Q: What does r2SCAN on HSE06 geometries give for a Hf vacancy (V_Hf) in monoclinic HfO2 (space group P2_1/c) (charge -1, spin 1/2, about C1 symmetry, nucleus: O with 1 O at 1.32 Å and 2 Hf at 2.17 to 2.36 Å, 1.32 Å from the atom with the most spin) (remark: the state is in doubt)?
A: The ¹⁷O quadrupolar coupling constant CQ is -13.9 MHz and the atomic spin population (Voronoi partitioning) is 0.311 electrons.